Calculated properties

With r²SCAN, we obtain for monoclinic Mn6N (space group C2/m) a net spin moment of 0.00 μB per atom.

With r²SCAN, we obtain for rhombohedral Nb7O21Sr6 (space group R-3) a net spin moment of 0.00 μB per atom.

With r²SCAN, we obtain for corundum-type Mg4Nb2O9 a net spin moment of 0.00 μB per atom.

With r²SCAN, we obtain for orthorhombic Fe5Mn3 (space group Pmm2) a net spin moment of 0.00 μB per atom.

With r2SCAN+U, we obtain for Sr4Fe6O13 (space group Iba2) a net spin moment of 0.00 μB per atom.

With r2SCAN+rVV10, we obtain for monoclinic Se3Sn (space group C2/m) a net spin moment of 0.00 μB per atom.

Calculations on monoclinic Br2Ca3Si (space group C2/m) with r²SCAN yield a net spin moment of 0.00 μB per atom.

With r²SCAN, we obtain for KBiO2 (space group C2/c) a net spin moment of 0.00 μB per atom.

Calculations on tetragonal AgF6Li2 (space group P42/mnm) with r²SCAN yield a net spin moment of 0.00 μB per atom.

Calculations on tetragonal CdMg2Te5Zn2 (space group I-4m2) with r2SCAN+rVV10 yield a net spin moment of 0.00 μB per atom.

Calculations on TmMgZn (space group P-62m) with r2SCAN+rVV10 (remark: 4f moments left out) yield a net spin moment of 0.00 μB per atom.

Calculations on AgCuCdSiS4 (space group Pc) with HSE06+D3 yield a net spin moment of 0.00 μB per atom.

Calculations on tetragonal As2LaNi (space group I-4m2) with r2SCAN+rVV10 yield a net spin moment of 0.00 μB per atom.

With r²SCAN, we obtain for Ba4Sr2Y3Sb3O18 (space group P1) a net spin moment of 0.00 μB per atom.

Calculations on Ruddlesden-Popper Cr2O7Sr3 with r2SCAN+U (remark: the magnetic order is undecided) yield a net spin moment of 0.00 μB per atom.

With r2SCAN+rVV10, we obtain for orthorhombic BaGeMnS4 (space group Fdd2) a net spin moment of 0.00 μB per atom.

Calculations on monoclinic La5NO2S4 (space group C2/m) with HSE yield a net spin moment of 0.00 μB per atom.

Calculations on Fe4Ti2O9 (space group P1) with r2SCAN+U (remark: the magnetic order is undecided) yield a net spin moment of 0.53 μB per atom.

With r²SCAN, we obtain for tetragonal CoZn3 (space group I4/mmm) a net spin moment of 0.26 μB per atom.

Calculations on orthorhombic NaPb2Rh (space group Cmcm) with revTPSS yield a net spin moment of 0.00 μB per atom.

Calculations on monoclinic Be2Te3Zn (space group Cc) with r2SCAN+rVV10 yield a net spin moment of 0.00 μB per atom.

Calculations on Sr4Ru3O10 (space group Cmce) with r²SCAN (remark: the magnetic order is undecided) yield a net spin moment of 0.35 μB per atom.

With r²SCAN, we obtain for orthorhombic AlLu2Ni2 (space group Immm) a net spin moment of 0.00 μB per atom.

Calculations on tetragonal Mn4OsV5 (space group P4/mmm) with r²SCAN yield a net spin moment of 0.06 μB per atom.